When Sn on In's site near the interface of amorphous HfO2 on amorphous In3GaZn2O8 (6.6 Å into the amorphous In3GaZn2O8 from interface 1) is calculated with HISS (remark: one site in one model; shallow levels aren't counted), the stable charge q between the valence and conduction band edges of a-In3GaZn2O8 is 1 e. We ran HSE06 on complex of one oxygen vacancy and 2 fluorine atoms near the a-Al2O3/a-In3GaZn2O8 interface (0.4 Å into the amorphous Al2O3 from interface 2) (remark: one site in one model; shallow levels aren't counted; includes a wider rearrangement of the stack) and found that its stable charge q between the valence and conduction band edges of a-In3GaZn2O8 is 0.00 e.